L12 Ni3Ge (external pressure of 2 GPa) was studied in SCAN, where its average electron speed at the Fermi level equals 1.694 10⁵ m/s.
LuIn3 intermetallic (Pm-3m) was studied in rSCAN, where its average electron speed at the Fermi level equals 8.365 10⁵ m/s.
AgAl3 intermetallic (Cmmm) was studied in r²SCAN (remark: doubtful), where its average electron speed at the Fermi level equals 10.95 10⁵ m/s.
Sb (P6_3/mmc) was studied in PBE+D3(BJ), where its average electron speed at the Fermi level equals 10.68 10⁵ m/s and its E − E(R-3m) equals 139.5 meV/atom.
CrFeZnTl intermetallic (P4mm) was studied in GGA-PBE (remark: not the ground state), where its average electron speed at the Fermi level equals 2.358 10⁵ m/s and its largest on-site spin moment equals 3.072 Bohr magnetons.
rock-salt NbN was studied in revPBE (remark: doubtful), where its average electron speed at the Fermi level equals 8.385 10⁵ m/s.
Within optB88-vdW, Mg (Fm-3m) (remark: doubtful) is found to have an average electron speed at the Fermi level of 11.16 10⁵ m/s.
GaAs (P63/mmc) was studied in DFT-LDA, where its average electron speed at the Fermi level equals 3.862 10⁵ m/s.
Gd2SeP (R-3m) (+0.5% biaxial strain parallel to (0001)) was studied in GGA-PBEsol, where its average electron speed at the Fermi level equals 4.120 10⁵ m/s, its largest on-site spin moment equals 6.764 Bohr magnetons, its total energy per atom referenced to zero strain equals 0.461 meV/atom and its mean biaxial stress (tension positive) equals 0.685 GPa.
As (Pm-3m) was studied in MS2, where its average electron speed at the Fermi level equals 16.40 10⁵ m/s.
copper lead oxide (CuPbO2) (P4mm) was studied in rev-vdW-DF2, where its average electron speed at the Fermi level equals 4.690 10⁵ m/s.
Within r²SCAN, CdZn2 intermetallic (P6/mmm) (remark: doubtful) is found to have an average electron speed at the Fermi level of 13.19 10⁵ m/s.
Within GGA-PBE, L12 Pt3Ag (Pm-3m) (remark: doubtful) is found to have an average electron speed at the Fermi level of 3.806 10⁵ m/s.
Within r²SCAN, AuSn2 (Fm-3m) (remark: doubtful) is found to have an average electron speed at the Fermi level of 10.07 10⁵ m/s.
Within r²SCAN, CdSb (P4/mmm) (remark: doubtful) is found to have an average electron speed at the Fermi level of 10.36 10⁵ m/s.
Within r²SCAN+rVV10, ZnPt intermetallic (Pm-3m) (remark: doubtful) is found to have an average electron speed at the Fermi level of 5.823 10⁵ m/s.
cadmium manganese oxide (CdMnO2) (R-3m) (-2.4% biaxial strain parallel to (0001)) was studied in GGA-PBEsol, where its average electron speed at the Fermi level equals 2.353 10⁵ m/s and its largest on-site spin moment equals 4.314 Bohr magnetons.
Ga (Cmce) (+1% biaxial strain in the (100) plane) was studied in WC, where its average electron speed at the Fermi level equals 7.884 10⁵ m/s.
Ag3Pt intermetallic (Pm-3m) (+2.25% biaxial strain parallel to (001)) was studied in GGA-PBEsol, where its average electron speed at the Fermi level equals 8.490 10⁵ m/s, its total energy per atom referenced to zero strain equals 3.951 meV/atom and its mean biaxial stress (tension positive) equals 1.960 GPa.
InBi (Pmmn) was studied in GGA-PBEsol (remark: doubtful), where its average electron speed at the Fermi level equals 9.873 10⁵ m/s.
Cu2Ni (I4/mmm) was studied in WC, where its average electron speed at the Fermi level equals 4.374 10⁵ m/s.
Within DFT-LDA, L12 Pt3Ni (remark: doubtful) is found to have an average electron speed at the Fermi level of 2.877 10⁵ m/s.
Within GGA-PBE, AgCuSn intermetallic (P3m1) (lattice parameters set to AgCuAl values) (remark: doubtful) is found to have an average electron speed at the Fermi level of 10.55 10⁵ m/s.
Within revPBE, Ru2FePb (Fm-3m) is found to have an average electron speed at the Fermi level of 3.933 10⁵ m/s and a largest on-site spin moment of 3.190 Bohr magnetons.